First-principles data

Calculations on Be2NaAsH2 [P21/m, #11] with r2SCAN meta-GGA yield a calculated bandgap of 3.09 eV.
With r2SCAN meta-GGA, we obtain for Ga2Zr [I41/amd, #141] a calculated bandgap of 0.00 eV.